{"formula": "tetragonal Nb1 O6 Pb2 Ti1", "sg": "P4/mmm", "xc": "PBEsol", "volume [Å³ per atom]": 13}
{"formula": "trigonal Mg1 O3 Zn2", "sg": "P3m1", "case": "at 4 GPa", "xc": "rigid-ion Morse (force field)", "volume [Å³ per atom]": 11}
{"formula": "trigonal Cu5 Mg1 O6", "sg": "P3m1", "xc": "PBE", "volume [Å³ per atom]": 12}
{"formula": "ZrTiO4", "sg": "I-4m2", "xc": "PBEsol+U", "volume [Å³ per atom]": 13}
{"formula": "trigonal As1 Ga1 In2 N2", "sg": "P3m1", "case": "+2% axial strain in the [0001] direction", "xc": "PBE", "volume [Å³ per atom]": 19}
{"formula": "TaNb2C3", "sg": "P-6m2", "xc": "PBE", "volume [Å³ per atom]": 13}
{"formula": "hexagonal Hf2 Ni12 P7", "sg": "P6̄", "xc": "PBE", "volume [Å³ per atom]": 12}
{"formula": "trigonal Cd1 Se3 Zn2", "sg": "P3m1", "case": "+1.5% axial strain in the [112̄0] direction", "xc": "PET-MAD-S 1.6 (machine-learned potential)", "volume [Å³ per atom]": 25}
{"formula": "Ge11C", "sg": "Cm", "xc": "PBEsol", "volume [Å³ per atom]": 21}
{"formula": "orthorhombic Co1 Fe1 Ni1 Pt1", "sg": "Pmmm", "case": "-1.6% isotropic strain within the (001) plane", "xc": "SevenNet-l3i5 (machine-learned potential)", "volume [Å³ per atom]": 12}
{"formula": "orthorhombic ordered Zr₀.₂₅Ti₀.₇₅S₂", "sg": "C222", "case": "-1.5% isotropic strain within the (001) plane", "xc": "PBE", "volume [Å³ per atom]": 21}
{"formula": "SnSi3", "sg": "P3m1", "xc": "PET-OMAD-S (machine-learned potential)", "volume [Å³ per atom]": 23}